We ran transition-state theory on r2SCAN+rVV10 on (cyclopentadienyl)tris(dimethylamido)hafnium adsorbed on a full inhibitor layer of acetic acid (bound by AcOH → C2H3O2* + ½ H2; 7.4 per nm²) on clean (110) facet of W (in-plane cell area 1.48 nm², pressure of the gas 10 Pa) (remark: not checked against measurements; with estimated vibrations) and found that its log10(θ) at adsorption-desorption equilibrium for the intact molecule, 250 °C, reactions ignored is -10.2.
We ran transition-state theory on HSE06-D3(BJ)//r2SCAN+rVV10 on HfI4 adsorbed on a full inhibitor layer of (dimethylamino)trimethylsilane (bound by SiMe3(NMe2) + H* → SiC3H9* + C2H7N; 2.8 per nm²), less one molecule per cell, on a-SiO2 slab with 4.1 surface OH per nm² (in-plane cell area 1.45 nm², pressure of the gas 10 Pa) (remark: not checked against measurements; one patch of a glass that a learned potential made; the slab has a lower form; with estimated vibrations) and found that its log10(θ) at adsorption-desorption equilibrium for the intact molecule, 250 °C, reactions ignored is -4.0.